- MgHgSn2As4 (space group I-4, #82), aluminum-on-tin substitution, 2b site (0, 0, 0.5), under growth conditions most favorable to the defect: r²SCAN+rVV10 with HSE06 band edges formation energy with Fermi level in mid gap 0.67 eV
- LaxCa1−xMg2Ni9 (x = 0.5) (space group R-3m, #166), random alloy: DFT-r2SCAN mean sizes of spin moments in atomic spheres (La) 0.06 μB, mean sizes of spin moments in atomic spheres (Ni) 0.46 μB
- IGZO (space group P2/m, #10), pair made of a lithium-on-zinc substitution and a zinc-site vacancy, ordered arrangement of the alloy atoms: DFT-r2SCAN (remark: the host may rearrange around Li_Zn–v_Zn(0)) metastable transition level above valence band (0/-1) 0.64 eV
- monoclinic hafnium oxide (space group P21/c, #14), pair made of a tin-on-hafnium substitution and a strontium-on-hafnium substitution: DFT-HSE06 (remark: the host may rearrange around Sn_Hf–Sr_Hf(0)) net spin moment (charge 0) 0 μB
- BaAs2O6(110) surface (space group C2/c, #15), outermost layer O, subsurface Ba, from the bulk band edges: DFT-r2SCAN ionization energy 6.5 eV
- Pb3ZrTi2O9 (space group Cm, #8), zirconium-on-titanium antisite defect, Wyckoff 2a (0.31, 0, 0.82), at the chemical potential limit that most favors the defect: r²SCAN with HSE06 band edges formation energy with Fermi level at valence band top (charge +2) 0.69 eV, formation energy with Fermi level at valence band top (charge 0) 0.17 eV
- boron nitride (space group P63/mmc, #194), antimony hopping between interstitial positions, hexagonal, +1 charge state, unpaired electrons: 2: DFT-HSE06 migration barrier (within the (0 0 1) plane) 0.01 eV
- Sc2SbTe (space group P63/mmc), (0001) surface, ending in half a plane of Te over Sc: r²SCAN+rVV10 work function 4.4 eV